transition-state theory on r2SCAN+rVV10 predicts that bis(cyclopentadienyl)dimethylhafnium adsorbed on amorphous WO3 with 4.1 OH per nm² (a model of tungsten's native oxide) (1.46 nm² cell) (remark: not checked against measurements; one patch of a glass that a learned potential made) has an Arrhenius activation energy for molecular desorption (250 °C) of 0.83 eV, a log10 A (s⁻¹), molecular desorption, 250 °C of 17.8, a log10 of the rate constant for non-dissociative desorption in s⁻¹ at 150 °C of 7.9, a log10 of the rate constant for non-dissociative desorption in s⁻¹ at 250 °C of 9.8, a log10 of the rate constant for non-dissociative desorption in s⁻¹ at 350 °C of 11.1 and a log10 of the rate constant for non-dissociative desorption in s⁻¹ at 450 °C of 12.0. transition-state theory on r2SCAN+rVV10 predicts that bis(ethylcyclopentadienyl)ruthenium adsorbed on a full inhibitor layer of pivalic acid (bound by tBuCOOH → C5H9O2* + ½ H2; 3.8 per nm²), less one molecule per cell, on bare Ru(0001) surface (simulation cell cross-section 1.57 nm²) (remark: not checked against measurements; the inhibitors move aside, over an unknown barrier; with estimated vibrations) has a log10 of the rate constant for non-dissociative desorption in s⁻¹ at 150 °C of 11.8. ωB97M-V//ωB97X-D3(BJ) predicts that gaseous Re(O)H⁺ (doublet, cation of: hydridooxorhenium) (remark: a ground state's spin is unsure) has a ΔE_el(doublet → quartet) of 0.13 eV. RPBE + harmonic transition-state theory on rescaled r2SCAN geometries and vibrations predicts that boron diffusing interstitially in CoAl (Pm-3m, no. 221) (B2H6/H2 atmosphere at 1 bar per gas, treated as a dilute solid solution with no compound precipitation) (remark: not checked against measurements; run without spin, though r2SCAN would give the crystal moments) has a common logarithm of the permeability coefficient in atoms per metre per second at 100 °C of -20.8, a common logarithm of the permeability coefficient in atoms per metre per second at 400 °C of 0.8 and a common logarithm of the permeability coefficient in atoms per metre per second at 800 °C of 10.9. harmonic transition-state theory on optB88-vdW//rev-vdW-DF2 predicts that dissociation of adsorbed SiH3OC(CH3)(CHC(CH3)(O)) into acac* and SiH3* on Mo(110) (acac: acetylacetonate) (remark: the same calculation in rev-vdW-DF2 missed its lab check on barriers; a lower, chelated state may have been missed; it probably has a faster way to split) has a decadic logarithm of the forward rate coefficient in s⁻¹ at 200 °C of 10.4, a decadic logarithm of the forward rate coefficient in s⁻¹ at 300 °C of 10.8 and a decadic logarithm of the forward rate coefficient in s⁻¹ at 400 °C of 11.1. PBE0-D3(BJ)//ωB97X-D3(BJ) predicts that the gas-phase dissociative electron attachment e⁻ + OsCl4 → OsCl3⁻ + Cl (remark: not checked against measurements; a ground state's spin is unsure) has a thermochemical threshold at 0 K of 0.04 eV. LDA predicts that wurtzite-type GaN with yttrium substituted on 16.7% of the cation sites (fully relaxed, single Ga40Y8N48 SQS) (remark: not checked against measurements) has a static dielectric constant perpendicular to c at fixed strain of 10.85 and an ε_zz (static, z ∥ c) at constant strain of 12.81. RPBE//rev-vdW-DF2 predicts that the reaction CHCHCHCHC* + O* → CHCHCCHC* + OH* on the Co(0001) surface (remark: not checked against measurements) has a ΔE of reaction with adsorbates at infinite separation of 0.47 eV. harmonic transition-state theory on r2SCAN+rVV10//rev-vdW-DF2 gives the surface reaction AlH2_ads → AlH_ads + H_ads on RhAl(110), Al/Rh termination (remark: the same calculation in rev-vdW-DF2 missed its lab check on barriers) a decadic logarithm of the forward rate coefficient in s⁻¹ at 200 °C of 13.0, a decadic logarithm of the forward rate coefficient in s⁻¹ at 300 °C of 13.0, a decadic logarithm of the forward rate coefficient in s⁻¹ at 400 °C of 13.1 and a 300 °C reverse rate constant per site at unit coverages, log10(k/s⁻¹) of 12.7. r2SCAN predicts that an oxygen interstitial defect complexed with a nitrogen interstitial defect (O_{i}–N_{i}) in 4H-SiC (4H polytype, charge -1, Cs symmetry, local vibrational mode: the 3rd highest of 5) (remark: may lie within the host's longitudinal optical band) has a harmonic vibrational frequency of 1013 cm^-1, a harmonic LVM frequency (defect nitrogen as ¹⁵N instead of ¹⁴N) of 1008 cm^-1, a harmonic LVM frequency with the defect's ¹⁶O replaced by ¹⁸O of 993 cm^-1 and a harmonic wavenumber for ¹²C → ¹³C isotopic substitution at a site 1.42 Å from the N atom of the defect of 999 cm^-1. B2GP-PLYP-D3(BJ)//ωB97X-D3(BJ) gives the formation of the GeF3⁺/Cl⁻ ion pair in electron collisions with free GeF3Cl molecules (remark: not checked against measurements) a thermochemical threshold at 0 K of 10.54 eV. r2SCAN+rVV10 on rescaled PBEsol geometries predicts that a kink in a ledge lying along [001] on the (110) surface plane of W (Im-3m, no. 229) (from the unreconstructed (10 5 -1) vicinal surface, kink spacing 7.9 Å, terrace width 6.7 Å) (remark: this method missed its lab check; negative in at least one functional, perhaps from numerical error or the kinks' interaction) has an energy cost of forming a single kink of -68 meV. r2SCAN-D4//ωB97X-D3(BJ) predicts that the gas-phase dissociative electron attachment e⁻ + PH2(OMe) → PH2⁻ + OCH3 (remark: not checked against measurements) has a thermochemical threshold at 0 K of 1.93 eV. one-shot HSE06 on r2SCAN+rVV10 orbitals and geometries gives a free-standing (011) film of 8 cation layers cut from polar orthorhombic (Pca21) HfO2 (polar axis c, with 2 H2O taken up on each face and 1 × (H⁺ taken off on the positive face and H⁺ added on the negative face) per 37 Å² cell) (remark: not checked against measurements; rough, as the bare film leaves this phase) a total adsorption energy E_ads of H2O per cell, referenced to the clean film (negative = exothermic) of -4.870 eV. r2SCAN gives an O atom (bonded to 1 Ga and 3 Zn; 3.63 Å from the defect) at an O vacancy holding two H (charge 0; as two H on metals; the missing O was bonded to 2 Ga and 1 Zn; nearest metals Zn at 1.9 Å, Ga at 1.9 Å, Ga at 2.1 Å, Ga at 3.0 Å and Ga at 3.1 Å) in amorphous oxide with a metal composition of In:Ga:Zn = 1:1:4 (remark: not checked against measurements; a learned potential made the glass; includes a lasting rearrangement of the glass; with the core hole its sign may differ) an initial-state chemical shift of the O 1s binding energy from its mean in the defect-free film of 0.45 eV and an initial-state O 1s core-level shift (CLS) from the same atom's binding energy in the pristine structure of -0.18 eV. RPBE at r2SCAN's lattice gives a copper interstitial defect complexed with an aluminum-for-silicon substitution (Cu_{i}–Al_{Si}) in low quartz (SiO2) (charge state 0, C1 symmetry) an average distance between the defect Al atom and 2 neighboring O atoms of 1.717 Å. r2SCAN+rVV10//rev-vdW-DF2 predicts that the PtAl2(311) surface (Fm-3m, no. 225) (outer planes as cut: Pt/Al/Al/Pt at depths of 0.0/0.4/1.3/1.8 Å) (remark: not checked against measurements) has an electron work function of 4.3 eV. LAK on r2SCAN geometries predicts that a Ga atom (bonded to 4 O at 1.84 to 1.89 Å) in amorphous indium gallium oxide with an atomic In:Ga ratio of 1:5 (quenched structure 2, no defects) (remark: such values missed their lab check; a learned potential made the glass) has a ⁷¹Ga QCC (C_Q) of -14.2 MHz. PBEsol ΔSCF on r2SCAN+rVV10 geometries gives a C atom (in C4H12HfN2; bonded to 3 H and N; one of 4 alike) of the adsorbed product of the step N-H* + N-Hf(NMe2)3* → (N)2Hf(NMe2)2* + HNMe2 (earlier: Hf(NMe2)4 binds at N-H and loses NMe2 as HNMe2) on β-Si3N4(0001) slab terminated by 6.0 NH2 and 6.0 NH per square nanometer of surface (at a coverage of 0.67/nm²) (remark: not checked against measurements; the product may have lower forms) a C 1s CLS vs. the C site with one N and 3 H as bonded neighbours in gas-phase TDMAHf of -1.23 eV. HSE06 predicts that selenium at a substitutional site complexed with selenium at a substitutional site (Se_{Si}–Se_{Si}) in Si-I (total magnetic moment 1 μB for q = +1 and 0 μB for q = 0) (remark: depends on the cell's size; such values missed their lab check) has an E_rel (q = +1, from the q = 0 geometry) of 0.02 eV, a S (q = +1, from the q = 0 geometry) of 0.65, a ħΩ (charge +1, +1/0 configuration coordinate) of 24 meV, an E_rel (q = 0, from the q = +1 geometry) of 0.01 eV, a S (q = 0, from the q = +1 geometry) of 0.63 and a ħΩ (charge 0, +1/0 configuration coordinate) of 23 meV. ωB97X-D3(BJ) predicts that the reactant complex of the gas-phase reaction Ru(tmm)(CO)2 + SiH(OSiH3)3 → RuH(Si(OSiH3)3)(tmm)(CO)2 (singlet; second reactant: a molecular model of a hydride; surface modeled: silica; tmm: trimethylenemethane) has a relative entropy at 298 K and 1 bar (vs. separated reactants) of -196.4 J/(mol K), a r_Ru–Si (extra reactant–reactant bond) of 2.42 Å, a Mayer bond order (MBO) of the additional Ru–Si bond linking the reactants of 0.67, a r_Ru–H (extra reactant–reactant bond) of 1.64 Å, a Mayer bond order (MBO) of the additional Ru–H bond linking the reactants of 0.50 and a r_C–Si (extra reactant–reactant bond) of 2.88 Å. dielectric-dependent range-separated hybrid r2SCAN predicts that C_i (intralayer) in free-standing monolayer 2H-MoSe2 (remark: the same atoms are lower as another defect; such values missed their lab check) has an ε(0/+1) − E_v of 0.38 eV, an E_c − ε(0/+1) of 2.06 eV and a CTL (+1/0) w.r.t. vacuum of -5.61 eV. HSE06 on r2SCAN geometries predicts that Hf-substituted ZnO (P63mc, Zn-site dopant fraction 6.25%, dopant concentration 2.6×10²¹ cm⁻³) (non-SOC calculation, ordered array of neutral impurities, host at its undoped r2SCAN lattice constants) (remark: not checked against measurements) has a penetration of the Fermi level into the conduction band of 2.538 eV. r2SCAN on r2SCAN+rVV10 geometries gives intact adsorbed acetic acid on pristine Rh(111) (at a coverage of 1.01/nm²) a work function with the adsorbate present of 4.15 eV.